Calculated properties

Li6Au5Cd (space group Immm)
functional: r2SCAN
gold 5d density of states at the Fermi energy per eV per gold atom: 0.041
cadmium 4d density of states at the Fermi energy per eV per cadmium atom: 0.005

Pd14InTe (space group P4/mmm)
functional: r2SCAN
palladium 4d density of states at the Fermi energy per eV per palladium atom: 0.87
indium 5s density of states at the Fermi energy per eV per indium atom: 0.061
indium 5p density of states at the Fermi energy per eV per indium atom: 0.17
tellurium 5s density of states at the Fermi energy per eV per tellurium atom: 0.13
tellurium 5p density of states at the Fermi energy per eV per tellurium atom: 0.37

calcium copper phosphide (Ca3Cu6P5) (space group Pmmn)
functional: r2SCAN
calcium 3d density of states at the Fermi energy per eV per calcium atom: 0.14
copper 3d density of states at the Fermi energy per eV per copper atom: 0.17
phosphorus 3p density of states at the Fermi energy per eV per phosphorus atom: 0.45

iron ruthenium gallium germanide (Fe4Ru8Ga3Ge) (space group R-3m)
functional: r2SCAN
iron 3d density of states at the Fermi energy per eV per iron atom: 0.30
ruthenium 4d density of states at the Fermi energy per eV per ruthenium atom: 0.79
gallium 4s density of states at the Fermi energy per eV per gallium atom: 0.026
gallium 4p density of states at the Fermi energy per eV per gallium atom: 0.11
germanium 4s density of states at the Fermi energy per eV per germanium atom: 0.022
germanium 4p density of states at the Fermi energy per eV per germanium atom: 0.11

thallium silver manganese bromide (TlAg2MnBr6) (space group R3)
functional: r2SCAN+U+rVV10
thallium 6s density of states at the Fermi energy per eV per thallium atom: 0.11
thallium 6p density of states at the Fermi energy per eV per thallium atom: 0.012
silver 4d density of states at the Fermi energy per eV per silver atom: 0.69
manganese 3d density of states at the Fermi energy per eV per manganese atom: 0.064
bromine 4p density of states at the Fermi energy per eV per bromine atom: 0.55

lanthanum tin telluride (La2SnTe) (space group R-3m)
functional: r2SCAN+rVV10
lanthanum 5d density of states at the Fermi energy per eV per lanthanum atom: 0.15
lanthanum 4f density of states at the Fermi energy per eV per lanthanum atom: 0.035
tin 5s density of states at the Fermi energy per eV per tin atom: 0.00
tin 5p density of states at the Fermi energy per eV per tin atom: 0.23
tellurium 5s density of states at the Fermi energy per eV per tellurium atom: 0.001
tellurium 5p density of states at the Fermi energy per eV per tellurium atom: 0.051

LaCu2In (space group Pmma)
functional: r2SCAN
lanthanum 5d density of states at the Fermi energy per eV per lanthanum atom: 1.25
lanthanum 4f density of states at the Fermi energy per eV per lanthanum atom: 0.096
copper 3d density of states at the Fermi energy per eV per copper atom: 0.16
indium 5s density of states at the Fermi energy per eV per indium atom: 0.059
indium 5p density of states at the Fermi energy per eV per indium atom: 0.76

Sr-Rh-Cu compound Sr2Rh2Cu15 (space group R-3m)
functional: r2SCAN
strontium 4d density of states at the Fermi energy per eV per strontium atom: 0.42
rhodium 4d density of states at the Fermi energy per eV per rhodium atom: 1.44
copper 3d density of states at the Fermi energy per eV per copper atom: 0.12

YMg7 (space group Fm-3m)
functional: r2SCAN
yttrium 4d density of states at the Fermi energy per eV per yttrium atom: 1.60

calcium lanthanum cobalt germanide (CaLaCo2Ge4) (space group Amm2)
functional: r2SCAN
calcium 3d density of states at the Fermi energy per eV per calcium atom: 0.32
lanthanum 5d density of states at the Fermi energy per eV per lanthanum atom: 0.52
lanthanum 4f density of states at the Fermi energy per eV per lanthanum atom: 0.076
cobalt 3d density of states at the Fermi energy per eV per cobalt atom: 0.95
germanium 4s density of states at the Fermi energy per eV per germanium atom: 0.038
germanium 4p density of states at the Fermi energy per eV per germanium atom: 0.30

lanthanum aluminum oxide (La6Al2O) (space group Fm-3m)
functional: r2SCAN
lanthanum 5d density of states at the Fermi energy per eV per lanthanum atom: 0.95
lanthanum 4f density of states at the Fermi energy per eV per lanthanum atom: 0.11
aluminum 3p density of states at the Fermi energy per eV per aluminum atom: 0.25
oxygen 2p density of states at the Fermi energy per eV per oxygen atom: 0.082

LaRhGa2Si (space group Imm2)
functional: r2SCAN
lanthanum 5d density of states at the Fermi energy per eV per lanthanum atom: 0.63
lanthanum 4f density of states at the Fermi energy per eV per lanthanum atom: 0.071
rhodium 4d density of states at the Fermi energy per eV per rhodium atom: 0.58
gallium 4s density of states at the Fermi energy per eV per gallium atom: 0.028
gallium 4p density of states at the Fermi energy per eV per gallium atom: 0.21
silicon 3p density of states at the Fermi energy per eV per silicon atom: 0.23

Fe-Ga compound Fe7Ga (space group I4/mmm)
functional: r2SCAN
iron 3d density of states at the Fermi energy per eV per iron atom: 0.50
gallium 4s density of states at the Fermi energy per eV per gallium atom: 0.044
gallium 4p density of states at the Fermi energy per eV per gallium atom: 0.23

Zr3NbFe4 (space group P4/mmm)
functional: r2SCAN
zirconium 4d density of states at the Fermi energy per eV per zirconium atom: 0.40
niobium 4d density of states at the Fermi energy per eV per niobium atom: 0.74
iron 3d density of states at the Fermi energy per eV per iron atom: 0.43

Ca-Y-Rh-Ag compound CaYRhAg (space group P4mm)
functional: r2SCAN
calcium 3d density of states at the Fermi energy per eV per calcium atom: 0.39
yttrium 4d density of states at the Fermi energy per eV per yttrium atom: 0.66
rhodium 4d density of states at the Fermi energy per eV per rhodium atom: 0.53
silver 4d density of states at the Fermi energy per eV per silver atom: 0.036

Sc2V2Ge2C (space group I4/mmm)
functional: r2SCAN
scandium 3d density of states at the Fermi energy per eV per scandium atom: 0.87
vanadium 3d density of states at the Fermi energy per eV per vanadium atom: 0.62
germanium 4s density of states at the Fermi energy per eV per germanium atom: 0.005
germanium 4p density of states at the Fermi energy per eV per germanium atom: 0.11
carbon 2p density of states at the Fermi energy per eV per carbon atom: 0.038

Sc-Mn-Ag compound Sc4MnAg3 (space group P4/mmm)
functional: r2SCAN
scandium 3d density of states at the Fermi energy per eV per scandium atom: 0.98
manganese 3d density of states at the Fermi energy per eV per manganese atom: 0.92
silver 4d density of states at the Fermi energy per eV per silver atom: 0.061

Sr-Pt-Al compound SrPtAl2 (space group Cmcm)
functional: r2SCAN
strontium 4d density of states at the Fermi energy per eV per strontium atom: 0.51
platinum 5d density of states at the Fermi energy per eV per platinum atom: 0.17
aluminum 3p density of states at the Fermi energy per eV per aluminum atom: 0.44

MnPt6Cu (space group P4/mmm)
functional: r2SCAN
manganese 3d density of states at the Fermi energy per eV per manganese atom: 0.25
platinum 5d density of states at the Fermi energy per eV per platinum atom: 0.83
copper 3d density of states at the Fermi energy per eV per copper atom: 0.25

La3Ni2Si2N3 (space group I4/mmm)
functional: r2SCAN
lanthanum 5d density of states at the Fermi energy per eV per lanthanum atom: 0.32
lanthanum 4f density of states at the Fermi energy per eV per lanthanum atom: 0.056
nickel 3d density of states at the Fermi energy per eV per nickel atom: 0.74
silicon 3p density of states at the Fermi energy per eV per silicon atom: 0.30
nitrogen 2p density of states at the Fermi energy per eV per nitrogen atom: 0.086

Zr-V-Sn compound ZrV6Sn4 (space group R-3m)
functional: r2SCAN
zirconium 4d density of states at the Fermi energy per eV per zirconium atom: 0.38
vanadium 3d density of states at the Fermi energy per eV per vanadium atom: 0.67
tin 5s density of states at the Fermi energy per eV per tin atom: 0.005
tin 5p density of states at the Fermi energy per eV per tin atom: 0.060

La-Ni-Rh-Pt compound La3Ni2Rh6Pt (space group R-3m)
functional: r2SCAN
lanthanum 5d density of states at the Fermi energy per eV per lanthanum atom: 0.24
lanthanum 4f density of states at the Fermi energy per eV per lanthanum atom: 0.043
nickel 3d density of states at the Fermi energy per eV per nickel atom: 0.73
rhodium 4d density of states at the Fermi energy per eV per rhodium atom: 0.66
platinum 5d density of states at the Fermi energy per eV per platinum atom: 0.25

nickel ruthenium germanide (Ni3RuGe2) (space group Pmc21)
functional: r2SCAN
nickel 3d density of states at the Fermi energy per eV per nickel atom: 0.40
ruthenium 4d density of states at the Fermi energy per eV per ruthenium atom: 0.70
germanium 4s density of states at the Fermi energy per eV per germanium atom: 0.024
germanium 4p density of states at the Fermi energy per eV per germanium atom: 0.14

zirconium cobalt phosphide (Zr2Co4P3) (space group P-62m)
functional: r2SCAN
zirconium 4d density of states at the Fermi energy per eV per zirconium atom: 0.26
cobalt 3d density of states at the Fermi energy per eV per cobalt atom: 0.57
phosphorus 3p density of states at the Fermi energy per eV per phosphorus atom: 0.13